When ZnSiN2 [R3m] (+4.5% shear strain between [1-100] and [0001]) is calculated with MACE-MPA-0 (machine-learned potential), the energy relative to the unstrained structure is 4.525 meV/atom and the τ is 2.894 GPa.
We ran r2SCAN meta-GGA on Zn2CdMgTe3Se [Cm] and found that its average electronic part of the relative permittivity is 6.695 and its directionally averaged long-wavelength refractive index is 2.587.